* NiS in R-3m: MACE-MPA-0 (machine-learned potential) Voigt–Reuss–Hill shear modulus 53.54 GPa, Young's modulus E in the Hill approximation 142.0 GPa, Poisson's ratio from the Hill-averaged bulk and shear moduli 0.327, polycrystalline longitudinal sound velocity 6.060 km s⁻¹, isotropic aggregate VS 3.075 km s⁻¹, θD from elastic constants 433.0 K [observed: NiS (phase not stated): Debye temperature 287 K (calorimetric, from heat capacity near 40 K, apparently counted per formula unit rather than per atom)]
* Pb2Hg2S3Se in P3m1, on the lattice of Pb2Cd2S3Se: GLLB-SC computed direct gap Eg,dir 1.051 eV